When Mn_3 cluster on TiN(111) with F at 100% of the next-layer N sites (lowest-energy structure found, unreacted with the surface) is calculated with r2SCAN+rVV10 (remark: this method missed its lab check; rests on an intact structure that is metastable against reacting with the surface; an idealized termination), the average adatom–adatom binding energy per atom of the cluster, isolated-adatom reference (positive = attractive) is 0.87 eV, the dissociation energy for loss of one atom as an isolated adatom is 1.29 eV and the binding energy per atom relative to free atoms (positive = bound) is 1.01 eV.
We ran r2SCAN with half a core hole on an O atom (neighbours Ga at 1.86 Å (which has 4 O), In at 2.05 Å (4 O), In at 2.37 Å (6 O); 2.42 Å from the defect) at an O vacancy (charge 0; the missing O was bonded to 2 In and 1 Ga; nearest metals In at 1.6 Å, Ga at 1.6 Å, In at 2.3 Å, In at 3.2 Å and Ga at 3.5 Å) in a-In-Ga-O (cation ratio In:Ga = 3:1) (remark: such values missed their lab check; a learned potential made the glass) and found that its O K-edge NEXAFS onset shift referenced to the same atom without the defect is -0.62 eV and its shift of the intensity-weighted mean energy of the O K-edge absorption vs. the same atom with the defect absent is -0.15 eV.
We ran r2SCAN+rVV10 on rev-vdW-DF2 geometries on an ordered monolayer of the sulfonic acid C8H18O3S (R-SO3H → RSO3* + H*, R = octyl, H* on a surface anion) on bare tetragonal SrTiO3(001), TiO2-ended (packing density 4.95 molecules/nm², 3 per supercell) (remark: not checked against measurements) and found that its grafting energy per molecule from the vapour onto the ungrafted surface (favourable when negative) is -2.90 eV.
When a gain peak (mostly the O-H stretch of hydrogen-bonded OH bonded to Si) in the infrared difference spectrum (after less before, reacting groups only, field normal to the surface, 20 cm-1 line width) of the step O-Mo(NMe2)3* → O-MoH(NMe2)2* + MeN=CH2 (earlier: Mo(NMe2)4 binds at O-H and loses NMe2 as HNMe2) on α-cristobalite SiO2(101) surface with 4.9 single silanol groups per nm² (lateral cell size 1.6 nm²) is calculated with r2SCAN+rVV10 (remark: not checked against measurements; the product may have lower forms), the ΔIIR gained per cell (equal-height single line) is 240 km/mol.
We ran ωB97M-V/SMD//B3LYP-D4 on the first transition state (TS1) in the aqueous reaction of F⁻ with MoO2(OH)-OMoO2OH (MoO3 model cluster, Mo-O scission) (1 further explicit water, etchant at 1 mol/L, a path on which the metal first binds the new group; at this point: Mo-F forms and H transfer) and found that its WBI of the Mo–O bond to the leaving group is 0.81, its partial charge on the central Mo from IAO population analysis is 1.93 e, its IAO atomic charge on the departing O atom is -0.83 e and its WBI of the forming Mo–F bond is 0.13.
When molybdenum interstitial migration in tantalum diboride in P6/mmm, no. 191 is calculated with RPBE on r2SCAN geometries (remark: not checked against measurements), the migration barrier within the (001) plane is 2.60 eV, the upper bound on the migration barrier for three-dimensional diffusion is 3.11 eV, the highest saddle-point energy along the Mo diffusion path relative to bulk Mo is 11.48 eV, the true interstitial energy above the ground-state configuration on a host lattice site is 1.70 eV and the migration barrier for purely interstitial diffusion, without occupying a host lattice site is 1.29 eV.
When Ga-doped tetragonal (P42/nmc) Hf0.75Zr0.25O2 with Ga on 12.5% of cation sites and compensating vacancies on 3.12% of O sites (relaxed lattice parameters and positions (zero stress), one Hf21Zr7Ga4O62 SQS, no configurational averaging) is calculated with r2SCAN+rVV10 (remark: not checked against measurements; the tetragonal cell is distorted, and is tetragonal only on average), the arithmetic mean of the Voigt and Reuss bulk moduli is 210 GPa and the Hill-averaged shear modulus is 84 GPa.
We ran ωB97X-D3(BJ) on the gas-phase reaction MoH2Cp2 + HOSiH2OSiH2OH → MoH(OSiH2OSiH2OH)Cp2 + H2 (path: direct proton transfer from the second OH; second reactant: a molecular model of a pair of neighbouring silanols; surface modeled: silica) and found that its S(TS) − S(separated reactants) at 298 K and 1 bar on the singlet spin surface is -200.4 J/(mol K) and its zero-point vibrational energy contribution to the enthalpy of activation from separated reactants along the singlet path is -3.8 kJ/mol.
We ran RPBE//r2SCAN+rVV10 on the reaction Al(dmae)2* + F* + Hdmae(g) → Al(dmae)3* + HF(g) (dmae = 2-dimethylaminoethoxide) at a top Al atom (originally bonded to 3 F and 3 O) on fluorinated α-Al2O3(0001), θ(F) = 10.2 nm⁻² (after surface restructuring, in a cell of 1.37 nm²) (remark: not checked against measurements; the surface has many rebuilt forms, and lower ones may exist) and found that its ΔE_uptake of the ligand is 1.43 eV.
When a single interstitial Ti atom in a-Al3O3N (total charge +3, sample mean over the set of cells) is calculated with HSE06 on r2SCAN geometries (remark: not checked against measurements; a learned potential made the glass; a lower path may be missing; the glass settles at the lowest site, which raises the barrier), the activation barrier for moving 10 Å from the ground-state site is 3.32 eV.
We ran DFT (r2SCAN) on decohesion at a (10-10) layer of selenium atoms substituting for nitrogen in aluminum nitride in P63mc, no. 186 (wurtzite-type, Se sheet concentration 1.62 nm⁻², i.e. 1 per 4 (1×1) cells of the plane, no net charge, original interplanar gap of 1.79 Å at the cut, each half ending in Al and N, Se at the surface following cleavage and relaxation) (remark: may depend on the slab's thickness; may be a surface state) and found that its E_vac − E_HOMO for the surface with Se is 4.16 eV.
We ran HSE06 on r2SCAN geometries on a Zn atom (neighbours O at 1.94, 1.95, 2.05 and 2.39 Å; H at 1.67 Å; nearest metal Zn at 2.93 Å; 1.67 Å from the defect) at interstitial H (charge -1; as H on metal; nearest metals Zn at 1.7 Å, Ga at 2.0 Å, In at 2.2 Å, In at 2.3 Å and Zn at 2.9 Å) in amorphous mixed oxide of indium, gallium and zinc in the atomic proportions 2:3:1 (remark: such values missed their lab check; a learned potential made the glass; usually not the lowest form at this charge; the sign means little, as η is near 1) and found that its ⁶⁷Zn quadrupole coupling constant (C_Q) is 15.0 MHz and its electric-field-gradient (EFG) asymmetry η is 0.95.
When initially clean NiSi(010) (Pnma setting, b the shortest axis) after adsorption of 21.3 O/nm² (lateral cell area of 1.13 nm²) is calculated with RPBE//r2SCAN+rVV10 (remark: a rebuilt layer, which a real surface needn't reach; the starting surface has a lower form), the vacuum level relative to the Fermi level is 5.22 eV and the work function change relative to the unmodified surface is 0.68 eV.
When the reaction O-H* + O-AlMe(OiPr)* → (O)2Al(OiPr)* + CH4 (later ligand exchange; following O-H* + AlMe2(OiPr) → O-AlMe(OiPr)* + CH4; the grafted Al is bonded to one O and one OH of the surface) on amorphous Ta2O5 with 4.7 OH per nm² (1.27 nm² cell) is calculated with r2SCAN+rVV10 (remark: one patch of a glass that a learned potential made), the ΔE_ZPE of activation is -0.09 eV.
When the aqueous conversion of [YBr(H2O)7]²⁺ (square antiprismatic, singlet) to [YBr(H2O)6]²⁺ (capped octahedral, singlet) (balancing H2O in the liquid state) is calculated with LC-ωPBE-D3(BJ)/SMD//B3LYP-D4 with no outer waters (remark: not checked against measurements), the Gibbs energy change under standard-state conditions at 25 °C is 6.8 kJ/mol.
When the complex formed by scandium incorporated on the hafnium sublattice and copper in an interstitial position in monoclinic hafnium dioxide (total spin moment of 0 μB in the 0 charge state and 1 μB in the -1 charge state, with a metastable structure in the 0 charge state) is calculated with DFT (r2SCAN) (remark: one charge is never the lowest (negative U); such values missed their lab check), the E_rel (q = 0, from the q = -1 geometry) is 1.18 eV, the electron–phonon coupling strength (Huang–Rhys factor) in charge state 0, from the geometry of charge state -1 is 32, the effective phonon energy ħΩ in charge state 0, along the 0/-1 configuration coordinate is 32 meV and the effective phonon energy ħΩ in charge state -1, along the 0/-1 configuration coordinate is 28 meV.
We ran HSE06 on r2SCAN geometries on an O atom (bonded to 1 In and 2 Ga at 1.84 to 2.11 Å) in amorphous mixed oxide of indium, gallium and zinc in the atomic proportions 3:2:1 (sample 3, generated by quenching, no defect introduced) (remark: such values missed their lab check; a learned potential made the glass) and found that its ¹⁷O quadrupolar coupling constant C_Q is 5.10 MHz.
We ran rev-vdW-DF2 on CH3CHCH2N(CH3)CH3(ads) on Ni2Al3(10-11) with Al termination (remark: this method missed its lab check) and found that its formation energy referenced to gas-phase CH4, NH3 and H2 is 2.46 eV.
We ran DFT (r2SCAN) on the complex formed by aluminum incorporated on the gallium sublattice and lithium incorporated on the gallium sublattice in beta-gallia in C2/m, no. 12 (charge state -2, at the Ga site coordinated by 6 O at 1.94–2.07 Å) and found that its Q_Ga (Bader, single atom at r = 4.1 Å from the defect centre) is 1.99 e and its 2-atom average of the Ga net atomic charge (Bader) at 4.5 Å from the defect center is 1.99 e.
We ran binary-encounter-Bethe (BEB) theory on G0W0 levels//ωB97X-D3(BJ) on gaseous S(OiPr)2 (name: diisopropoxosulfur) (remark: not checked against measurements) and found that its σ_ion (total, electron impact, 10 eV) is 0.282 Å², its σ_ion (total, electron impact, 12 eV) is 0.857 Å², its σ_ion (total, electron impact, 15 eV) is 2.93 Å², its σ_ion (total, electron impact, 20 eV) is 8.20 Å², its σ_ion (total, electron impact, 30 eV) is 16.1 Å² and its σ_ion (total, electron impact, 50 eV) is 22.8 Å².
When an In atom (with a share of the trapped electrons; neighbours O at 2.11, 2.14, 2.20 and 2.38 Å; nearest metal Ga at 2.75 Å; 5.27 Å from the defect) at interstitial H (charge -1; as a hydroxyl; nearest metals Zn at 2.4 Å, Zn at 2.4 Å, Zn at 2.4 Å, Ga at 2.6 Å and In at 2.7 Å) in amorphous mixed oxide of indium, gallium and zinc in the atomic proportions 5:1:6 is calculated with DFT (r2SCAN) (remark: such values missed their lab check, which had only other elements; a learned potential made the glass; it may ionize in a larger cell; metals trap two of the electrons, and in HSE06 such forms are almost never as stable as charge +1; includes a lasting rearrangement of the glass), the ¹¹⁵In C_Q is 73 MHz and the electric-field-gradient (EFG) asymmetry η is 0.74.
We ran DFT (r2SCAN) on a single interstitial Sn atom in a-Ta3N5 (total charge +4, sample mean over the set of cells) (remark: a learned potential made the glass) and found that its atoms-in-molecules charge of Sn in the pre-migration state is 2.19 e, its total magnetisation at the starting point of the migration path is 0.0 μ_B, its closest-atom distance from Sn at the starting site for migration is 2.04 Å and its E_strain(IS) of the amorphous host, migration is 3.97 eV.
When the reaction Ir(acac)3* → Ir(acac)2* + acac* on Ir(111) precovered with 3.7 CO per nm² (1.61 nm² cell, acac: acetylacetonate) is calculated with RPBE//rev-vdW-DF2 (remark: the clean surface was searched harder than the layer; DFT didn't follow the whole path; the clean surface's value is doubtful), the change in transition-state energy from the clean surface, with both energies relative to the gas is 1.50 eV.
We ran rev-vdW-DF2 on the reaction CF3C(O)2CC(CF3)O* → CF3C(O)CC(CF3)O* + O* on Rh(100) (remark: this method missed its lab check) and found that its activation energy from the adsorbed reactant is 0.20 eV.